Within DFT-LDA, rhombohedral Ir3O6V [R3, rhombohedral] is found to have a net magnetic moment of 0.20 μB per atom.
Ca2RuTaO6 [P4/mmm] (at 12 GPa) was studied in DFT (PBEsol), where its net magnetic moment equals 0.08 μB per atom.
cubic TbN (terbium nitride) [Fm-3m, cubic] was studied in r2SCAN meta-GGA, where its net magnetic moment equals 3.03 μB per atom. Measurements on TbN (Fm-3m) find a saturation moment per atom of 3.15 μB (0 K).
tetragonal AgCoCu2 [P4/mmm, tetragonal] was studied in DFT (PBE), where its net magnetic moment equals 0.41 μB per atom.